Calculated properties

Sr2LuFeO6 (Fm-3m) | PBEsol+DMFT (remark: not the ground state) | max. long-lived d moment (PM state): 2.872 μ_B | largest instantaneous d-electron local moment: 3.134 μ_B
orthorhombic Ti3Zn2Al (Cmmm) | PBEsol+DMFT | max. long-lived d moment (PM state): 0.427 μ_B | largest instantaneous d-electron local moment: 1.737 μ_B | m*/m_band: 1.474